Calculated properties

* FeMo3Ta4 (space group Pmmm, no. 47): r2SCAN net moment 0.0 μB per atom
* CuPd(110) on TiO2(101) (rutile structure): r2SCAN+rVV10 spacing 1.95 Å
* P21/m Ir4Si5(001) on Im-3m Ta(110): r2SCAN+rVV10 work of separation 4.40 J/m², shortest distance across 2.48 Å, contact potential 0.0876 eV
* rhombohedral cadmium cyanamide (01-12) covered by cubic ThGe(100): r2SCAN+rVV10 with HSE06 band edges (remark: this method failed a lab check: a barrier's change between two metals on one substrate) electron barrier 1.82 eV, hole barrier 1.78 eV
* R-3c ZnCO3(10-14) on I4/mcm BaTe2(100): r2SCAN+rVV10 work of separation 0.460 J/m², shortest distance across 2.67 Å, interface dipole 0.232 eV
* tetragonal tungsten disilicide (110) grown on cubic calcium fluoride (111): r2SCAN+rVV10 (remark: this method failed a lab check: work of separation) work of separation 0.464 J/m²
* hexagonal Mo2GaC(0001) grown on tetragonal copper aluminum ditelluride (103): r2SCAN+rVV10 shortest distance across 2.55 Å, interface dipole -0.511 eV
* cubic SrN2O6(100) grown on tetragonal XeIF7(001): r2SCAN+rVV10 with HSE06 band edges valence offset (film less substrate) 1.41 eV, conduction offset (film less substrate) 2.49 eV